Calculated properties

Compound & Symmetry & System & Theory & Remark & Result \\
\hline
ReO3-type AlF$_3$ & - & fluorine vacancy & DD-RSH-CAM & The perfect crystal gains by a distortion that a defect or a carrier set off in another calculation, so it is probably unstable at 0 K, and these numbers are for the undistorted form & E(+/0) - E$_{VBM}$ 10.82 eV; E$_{CBM}$ - E(+/0) 4.49 eV; E(0/−) - E$_{VBM}$ 11.32 eV; E$_{CBM}$ - E(0/−) 3.99 eV \\
Sn3TeSe8 & R-3m & interstitial H & HSE06 hybrid DFT & - & E(+/0) - E$_{VBM}$ 0.29 eV; E$_{CBM}$ - E(+/0) 0.01 eV \\
orthorhombic Sb$_2$Se$_3$ & - & phosphorus on the antimony site, Wyckoff site 4c, atomic coordinates 0.03, 0.25, 0.17 & r2SCAN+rVV10 with HSE06 band edges & further charges may be stable & E(2+/0) - E$_{VBM}$ 0.14 eV; E$_{CBM}$ - E(2+/0) 1.26 eV; E(0/2−) - E$_{VBM}$ 1.26 eV; E$_{CBM}$ - E(0/2−) 0.15 eV \\
wurtzite-stannite Cu$_2$CdGeS$_4$ & - & germanium vacancy & r2SCAN with HSE06 band edges & - & E(2+/+) - E$_{VBM}$ 0.23 eV; E$_{CBM}$ - E(2+/+) 1.45 eV; E(−/2−) - E$_{VBM}$ 1.24 eV; E$_{CBM}$ - E(−/2−) 0.43 eV \\
beta-Si$_3$N$_4$ & P6$_3$/m & phosphorus-vacancy pair (P$_{Si}$–V$_{N}$) & HSE06 hybrid DFT & P_Si–v_N can rearrange into a lower defect & E(2+/0) - E$_{VBM}$ 1.74 eV; E$_{CBM}$ - E(2+/0) 4.04 eV; E(0/3−) - E$_{VBM}$ 4.23 eV; E$_{CBM}$ - E(0/3−) 1.55 eV \\
strontianite (SrCO3) & Pnma & O vacancy, site 8d at 0.09 0.03 0.82 & r2SCAN with HSE06 band edges & - & E(−/2−) - E$_{VBM}$ 5.81 eV; E$_{CBM}$ - E(−/2−) 0.64 eV \\
KTaP$_2$O$_6$(P$_2$O$_7$) & P2$_1$2$_1$2$_1$ & oxygen vacancy, site 4a: 0.1 0.4 0.92 & HSE06 hybrid DFT & further charges may be stable & E(2+/0) - E$_{VBM}$ 2.41 eV; E$_{CBM}$ - E(2+/0) 3.02 eV \\
YCuS$_2$ & Pnma & zirconium on the yttrium site & DD-RSH-CAM & - & E(+/0) - E$_{VBM}$ 2.10 eV; E$_{CBM}$ - E(+/0) 1.00 eV; E(0/−) - E$_{VBM}$ 2.92 eV; E$_{CBM}$ - E(0/−) 0.18 eV \\